DFT results

Within Stillinger-Weber (force field), monoclinic Cd5SSeTe3 in #8 is found to have a lowest optical phonon frequency at Γ (imaginary shown as negative) of 50.09 cm-1.

Within MEAM (force field), Co2NiAl5 in R-3m is found to have a lowest optical phonon frequency at Γ (imaginary shown as negative) of 62.93 cm-1.

monoclinic In2Ga4SeS5 in #8 was studied in SevenNet-l3i5+D3(BJ) (machine-learned potential), where its lowest optical phonon frequency at Γ (imaginary shown as negative) equals 43.90 cm-1.

Within PET-MAD-S 1.6 (machine-learned potential), MgHfNbAg in P4mm is found to have a lowest optical phonon frequency at Γ (imaginary shown as negative) of 84.85 cm-1.

Within rVV10, rhombohedral Sc2Se2Te in #160 is found to have a lowest optical phonon frequency at Γ (imaginary shown as negative) of 55.94 cm-1.

rhombohedral Pd2Fe2Co3 in #160 was studied in SevenNet-0 (machine-learned potential), where its lowest optical phonon frequency at Γ (imaginary shown as negative) equals 30.58 cm-1.

Within PET-OMat-S (machine-learned potential), trigonal PbHg2SSe2 in #156 is found to have a lowest optical phonon frequency at Γ (imaginary shown as negative) of -79.42 cm-1.

Pt7Al in Fm-3m was studied in MACE-MPA-0 (machine-learned potential), where its lowest optical phonon frequency at Γ (imaginary shown as negative) equals 36.42 cm-1.